When a sheet of MnCo2Se6 in C2/m (1 layer) is calculated with HISS (remark: doubtful: the cells may be in different spin or electronic states, so their differences needn't come from the stated change), the spin polarization around the Fermi energy is -20.38 %.